Calculated properties

crystal, space group, functional, remark, result, measured
monoclinic Tl₃AsSe₂S, Cm, r2SCAN meta-GGA, doubtful, "orientationally averaged electronic relative permittivity ε_r,∞ 9.133; directionally averaged long-wavelength refractive index 3.022", -
trigonal silicon carbide (SiC), P3m1, DFT (PBEsol), doubtful: it includes the strain energy of another functional's geometry, E_form 0.27 eV/atom, SiC (phase not stated): formation enthalpy = -65.3 kJ/mol (298 K)